Computed values

Task: estimate the r2SCAN+rVV10 result for the (10$\bar{1}$0) face of caesium manganese bromide [P6$_3$/mmc] (19.6 Å film) (remark: not the ground state).
Answer: total magnetic moment per atom 1.00 μB per atom

Q: What does HISS give for the (11-20) surface of RuRh3Co2 [P3m1] (6.6 Å film)?
A: The total magnetic moment per atom is 1.71 μB per atom.

Q: What does WC give for BaMnRuP$_2$ [I$\bar{4}$m2]?
A: The total magnetic moment per atom is 0.32 μB per atom.

Q: What does r2SCAN meta-GGA give for the Rb2RuCl5Br (100) surface [I4mm] (3.5 Å thin film)?
A: The total magnetic moment per atom is 0.22 μB per atom.

Q: What does HSE12s give for VGe$_2$O$_6$ [C2/c]?
A: The total magnetic moment per atom is 0.11 μB per atom.

Task: estimate the DFT-LDA result for Mn$_2$Pt$_6$Ni [Fmmm] (remark: not the ground state).
Answer: total magnetic moment per atom 0.88 μB per atom

Task: estimate the DFT-LDA result for V$_2$CoRu [P4/mmm].
Answer: total magnetic moment per atom 0.58 μB per atom

Task: estimate the HSE06 hybrid DFT result for FeIrPt6 [I4/mmm].
Answer: total magnetic moment per atom 0.68 μB per atom

Task: estimate the r2SCAN meta-GGA result for the (010) face of Fe$_4$Co [Fmmm] (7.9 Å film).
Answer: total magnetic moment per atom 2.59 μB per atom

Q: What does r2SCAN meta-GGA give for the (010) face of Fe$_2$Pd$_6$Cu [Fmmm] (10.9 Å film)?
A: The total magnetic moment per atom is 0.98 μB per atom.

Task: estimate the HSE06 hybrid DFT result for a freestanding sheet of MnPd$_2$O$_6$ [P$\bar{3}$1m] (1 layer).
Answer: total magnetic moment per atom 0.33 μB per atom

Q: What does GGA-PBEsol give for SrCa$_5$Ir$_2$O$_{12}$ [P1] (remark: doubtful)?
A: The total magnetic moment per atom is 0.00 μB per atom.

Task: estimate the BEEF-vdW result for the (11$\bar{2}$0) face of BaMoF$_6$ [R$\bar{3}$m] (3.7 Å film).
Answer: total magnetic moment per atom 0.25 μB per atom

Q: What does GGA-PBEsol give for CoRu$_3$Ag$_6$Cu$_6$ [Pm]?
A: The total magnetic moment per atom is 0.12 μB per atom.

Q: What does r2SCAN meta-GGA give for the (10$\bar{1}$1) face of Mn$_3$Ge$_2$ [R$\bar{3}$m] (8.4 Å film)?
A: The total magnetic moment per atom is 2.03 μB per atom.

Q: What does GGA-PBEsol give for the (100) face of TiVO$_4$ [I4$_1$md] (9.7 Å film)?
A: The total magnetic moment per atom is 0.17 μB per atom.